{"formula": "a-InGaZnO4 model prepared by cooling at 3 K/ps", "case": "O atom (bonded to 1 Ga and 2 Zn at 1.83 to 1.93 Å), sample 1, generated by quenching, no defect introduced", "xc": "LAK on r2SCAN geometries", "remark": "such values missed their lab check; a learned potential made the glass", "quadrupole coupling C_Q of ¹⁷O [MHz]": 3.08}